Simulation summary

The point defect Ir_Al (site 1 of 4) in kyanite (Al2SiO5) (P-1, no. 2) (1 in 8) was studied in DFT-PBEsol, where its substitutional energy equals 7.46 eV. The point defect Ni_Zn in Mg5Ag2Zn (Pbam, no. 55) (1 in 4) was studied in SevenNet-l3i5 (machine-learned potential), where its substitutional energy equals -0.28 eV. Within DFT (r2SCAN), the point defect Ge_Si in Fe2Al3Si (Fd-3m, no. 227) (1 in 4) is found to have a substitutional energy of 1.07 eV. The point defect Pt_Pd (site 2 of 3) in Y2Pd4GaSn3 (C222, no. 21) (1 in 12) was studied in DFT (r2SCAN), where its substitutional energy equals -0.16 eV. Ti substituting for Sc (site 1 of 3) in Sc3GaAl4N8 (Cm) (1 in 6) was studied in MACE-MPA-0+D3(BJ) (machine-learned potential), where its substitutional energy equals 0.36 eV. Pb substituting for Mo (14-fold site) in Mo4Cr3 (Cmmm) (1 in 16) was studied in r2SCAN+SOC (remark: doubtful: it includes the strain energy of another functional's geometry), where its substitutional energy equals 2.00 eV. Within optB88-vdW, Hf substituting for Y (8-fold site) in Y5Ge3 (P63/mcm) (1 in 20) (remark: doubtful: it includes the strain energy of another functional's geometry) is found to have a substitutional energy of 0.68 eV. Within DFT-PBEsol, the point defect Si_N (next to 4 Al) in Ga2Al3N4P (I-4m2, no. 119) (1 in 20) is found to have a substitutional energy of 6.20 eV. Within DFT-PBEsol, the point defect Zr_Y (10-fold site) in Y3Pd2 (R-3, no. 148) (1 in 18) is found to have a substitutional energy of 0.63 eV. The point defect Sb_Te (site 3 of 3) in HfSnS2Te2 (Cm, no. 8) (1 in 12) was studied in DFT-PBEsol, where its substitutional energy equals 0.97 eV. Ni substituting for Cu in Hf4CuP (P4/mcc) (1 in 4) was studied in SevenNet-0 (machine-learned potential), where its substitutional energy equals -0.71 eV. Within DFT (LDA), the point defect Pb_Li (site 2 of 2) in Li2CaHfF8 (I-4, no. 82) (1 in 4) (remark: doubtful: it includes the strain energy of another functional's geometry) is found to have a substitutional energy of 6.05 eV. Within DFT-PBEsol, the point defect Al_Ga (site 1 of 2) in BaGa4O7 (Pmn2_1, no. 31) (1 in 16) is found to have a substitutional energy of -2.79 eV. Within r2SCAN+SOC, the point defect Sn_Ge (4-fold site) in La2Au4GaGe3 (C222, no. 21) (1 in 9) (remark: doubtful: it includes the strain energy of another functional's geometry) is found to have a substitutional energy of -0.02 eV. Within optB88-vdW, the point defect Nb_Ti in C15 TiCo2 (1 in 8) (remark: doubtful: it includes the strain energy of another functional's geometry) is found to have a substitutional energy of 0.55 eV. Within SevenNet-0 (machine-learned potential), the point defect As_N (site 3 of 4) in InAl2N2P (Cm, no. 8) (1 in 12) is found to have a substitutional energy of 1.36 eV. The point defect Sc_Mg (site 2 of 2) in MgBiO3 (R3, no. 146) (1 in 8) was studied in DFT-PBEsol, where its substitutional energy equals -2.61 eV. The point defect Sb_Se (site 2 of 3) in HfPt2S3Se3 (P3m1, no. 156) (1 in 12) was studied in rVV10, where its substitutional energy equals 2.18 eV. Li substituting for Ni in NiCuSn2 (Pmma) (1 in 8) was studied in DFT (r2SCAN), where its substitutional energy equals 0.12 eV. The point defect W_Nb in NbMo5 (C2/m, no. 12) (1 in 6) was studied in DFT (r2SCAN) (remark: doubtful), where its substitutional energy equals 0.23 eV. Within SevenNet-0 (machine-learned potential), the point defect P_Al in rhombohedral BiAlO3 (1 in 8) is found to have a substitutional energy of 5.83 eV. The point defect Mn_Cu in Ta4CuGa (I422, no. 97) (1 in 4) was studied in r2SCAN-L (remark: doubtful: it includes the strain energy of another functional's geometry), where its substitutional energy equals 0.01 eV. The point defect Au_Zn (site 2 of 3) in Ba2Zn4In3Sn (P-4m2, no. 115) (1 in 16) was studied in vdW-DF3-opt1 (remark: doubtful: it includes the strain energy of another functional's geometry), where its substitutional energy equals -0.55 eV. Within MACE-MPA-0 (machine-learned potential), the point defect Ru_Co in FeCoNiGa (I-4m2, no. 119) (1 in 8) is found to have a substitutional energy of 0.34 eV. Within HSE06+D3(BJ), the point defect As_S (site 1 of 2) in Zr4S2Se5Te (P3m1, no. 156) (1 in 6) is found to have a substitutional energy of 2.89 eV. Within DFT-PBEsol, the point defect Sn_Ge in Ge2N2O (Cm, no. 8) (1 in 12) (remark: doubtful: it relaxed to a cell whose proportions differ from the given one's by over 8%) is found to have a substitutional energy of 1.16 eV. Within PET-OMat-S (machine-learned potential), Cu substituting for Fe in FePd3 (P63/mmc) (1 in 6) is found to have a substitutional energy of 0.10 eV. Na substituting for Zr in Al4Zr2C5 (R-3m) (1 in 6) was studied in hybrid DFT (HSE06), where its substitutional energy equals 7.47 eV. Within DFT (r2SCAN), the point defect Zn_Ir in D019 WIr3 (P6_3/mmc, no. 194) (1 in 18) is found to have a substitutional energy of 0.87 eV. Within hybrid DFT (HSE06), the point defect In_Sb in Zr5Sb3As (P6_3/mcm, no. 193) (1 in 12) is found to have a substitutional energy of 0.42 eV. The point defect Na_Cu in cuprite (Cu2O) (1 in 16) was studied in DFT-PBEsol, where its substitutional energy equals -1.30 eV. The point defect Pb_Ga in KGaPo2 (I4/mcm, no. 140) (1 in 8) was studied in BEEF-vdW (remark: doubtful: it includes the strain energy of another functional's geometry), where its substitutional energy equals 0.45 eV.